Cu(111) (clean surface), reaction Hf(OiPr)4 → Hf(OiPr)3* + OiPr* (Hf(OiPr)4 = tetraisopropoxohafnium) at a full inhibitor layer of acetylacetone (enol) (bound by Hacac → C5H7O2* + ½ H2; 2.7 per nm²), in-plane cell area 1.48 nm², pressure of the gas 10 Pa | transition-state theory on r2SCAN+rVV10 (remark: not checked against measurements; an unconfirmed saddle; the inhibitors move aside, over an unknown barrier; with estimated vibrations) | Arrhenius activation energy of the reaction from the adsorbed state (250 °C): 0.59 eV | log10 of the prefactor of the reaction from the adsorbed state in s⁻¹ (250 °C): 13.1 | log10 of the rate constant of the reaction from the adsorbed state in s⁻¹ (250 °C): 7.5 | log10 of the forward rate per site in s⁻¹, ignoring the reverse reaction (250 °C): 0.3
gas-phase reaction GaCl3(SMe2) → GaCl3 + Me2S | CCSD(T)//PBE0-D3(BJ) | bond dissociation enthalpy at 298 K: 110.0 kJ/mol
oxygen vacancy in amorphous indium–gallium–zinc oxide (In:Ga:Zn atomic ratio 2:3:1), independent structural model 3 with 174 atoms | DD-PBE0 + transition-state theory with r2SCAN prefactors (remark: a learned potential made the glass; not checked against measurements) | activation energy of the defect's diffusivity (charge +2, 100 to 400 °C): 1.35 eV | log10 of the diffusivity's Arrhenius prefactor in cm²/s (charge +2, 100 to 400 °C): -2.6
orthorhombic HfPdSi (Pnma, no. 62), crystal structure from r2SCAN, cell edges b, a, c in order of increasing length | LAK + Boltzmann transport with a constant relaxation time (remark: the same calculation in r2SCAN missed its lab check on Hall coefficients for a constant mean free path; its Fermi surface is small, so slight doping could change this greatly; the mean Hall coefficient's sign depends on the scattering that is assumed) | ordinary weak-field Hall coefficient at 295 K (negative if electron-like) (field along a): -63.9 ×10⁻¹⁰ m³/C | ordinary weak-field Hall coefficient at 295 K (negative if electron-like) (field along b): 74.9 ×10⁻¹⁰ m³/C | ordinary weak-field Hall coefficient at 295 K (negative if electron-like) (field along c): -6.45 ×10⁻¹⁰ m³/C | ordinary weak-field Hall coefficient at 295 K (negative if electron-like) (averaged over directions): 1.52 ×10⁻¹⁰ m³/C